Simulation summary

## ytterbium copper phosphide YbCuP (P6_3/mmc)
r2SCAN results
magnetization M: 0.00 μB/atom

## PO2Cl3 (P2_1)
r2SCAN results
magnetization M: 0.00 μB/atom

## PbGeF6 (P-1)
r2SCAN results
magnetization M: 0.00 μB/atom

## Suzuki phase MnNa6Cl8
r2SCAN results
magnetization M: 0.00 μB/atom